crystal	space group	method	remark	energy of formation [eV/atom]
orthorhombic ordered Hf0.5Ti0.5Si2	Amm2	DFT-LDA	doubtful: it includes the strain energy of another functional's geometry	-0.66
tetragonal AuInO	P4/mmm	SevenNet-l3i5 (machine-learned potential)	-	-0.01
trigonal Ba2NbSe6Ti	P-3m1	SevenNet-0 (machine-learned potential)	-	-1.42
trigonal Ga3P2Sb	P3m1	LDA+SOC	doubtful: it includes the strain energy of another functional's geometry	-0.22